First-principles data

DFT-r2SCAN run on Cu_i in amorphous SiO2, E_F = E_CBM − E_g/2 (remark: not checked against measurements; a learned potential made the glass) finished: preferred charge state = 1 e
DFT-HSE06 run on elemental silicon, substitutional Pt atom, lowest-energy configuration for each charge state (remark: the spin is unsure) finished: transition level ε(0/-) measured from the VBM = 0.90 eV, ∂(ε(0/-1) − E_VBM)/∂P = 2 meV/GPa, ∂(E_CBM − ε(0/-1))/∂P = -19 meV/GPa [experiment: Si (Fd-3m): defect level above the valence band = 0.92 eV (for Pt, acceptor)]